CaSnS2 (P21/m), electrons by r2SCAN+SOC (remark: The undoped crystal's own electrons and holes change the coefficient by 10 μV/K or more up to 10¹⁸ per cm³ at 900 K, and the second set's often at heavier doping and lower temperature too. Those values hang on the gap, and on giving electrons and holes the same relaxation time. r2SCAN usually makes a gap too narrow. HSE06 gives these bands a gap of 0.81 eV) → maximum power factor per unit relaxation time (PF/τ) at 300 K 3.3 ×10¹⁰ W/(m K² s)